Ni2Pb3Se5 (Cmmm, No. 65) was studied in r2SCAN+rVV10, where its density of states within about 0.2 eV of the Fermi energy equals 0.619 states/eV per atom.
Within DFT-r2SCAN, AuCuSr2O4 (C2/m, No. 12) is found to have a formation energy of -1.79 eV atom⁻¹.
Within DFT-r2SCAN, In4Ni3Pt2 (P3m1, No. 156) is found to have a density of states within about 0.2 eV of the Fermi energy of 0.459 states/eV per atom, a polycrystalline shear modulus in the Voigt-Reuss-Hill approximation of 38.10 GPa, a VRH Young's modulus of 103.7 GPa, a single-crystal elastic constant C11 of 163.6 GPa, a single-crystal elastic constant C12 of 110.9 GPa and a single-crystal elastic constant C13 of 88.08 GPa.
NbBiCa2O6 (C2/m, No. 12) was studied in DFT-PBEsol, where its volume per atom equals 13.8 Å³ per atom.
SnCa6SiO2 (P4/mmm, No. 123) was studied in SG4, where its volume per atom equals 21.2 Å³ per atom.
Al2InAs3 (Cm, No. 8) (ordered, space group Imm2) was studied in WC (remark: doubtful: it includes the strain energy of another functional's geometry), where its total energy with respect to the Cc-ordered phase equals 2.400 meV per atom.
Within DFT-HSE06, CrOBrCl3 (P1, No. 1) (remark: doubtful: a missing or small moment may come from starting with too little spin, or none) is found to have a computed direct gap Eg,dir of 0.560 eV.
Within rVV10, C8H6I2N2 (Pca2_1, No. 29) (remark: doubtful) is found to have an effective mass of electrons of 1.87 m0.
Within DFT-HSE06, Sn2Ge2SeSTe2 (Pm, No. 6) (under 2 GPa pressure) is found to have a maximum distance from Se to its first-shell neighbors of 2.971 Å and a dilatation ΔV/V of -5.113 %.
Within DFT-PBEsol, Ni2Cu4Al9 (P-3m1) (at 10 GPa) is found to have a density of states within about 0.4 eV of the Fermi energy of 0.220 states/eV per atom.
Within PBEsol+DMFT, Mn5PtCoFe (Pmm2, No. 25) is found to have a maximum PM-phase persistent d-shell moment of 2.254 μ_B and a max. instantaneous d moment of 2.869 μ_B.
NbTlBa2O6 (R-3, No. 148) (under uniaxial strain of +1.6% in the [0001] direction, other dimensions fixed) was studied in DFT (LDA) (remark: doubtful), where its hole effective mass (harmonic mean over directions) equals 0.705 m0.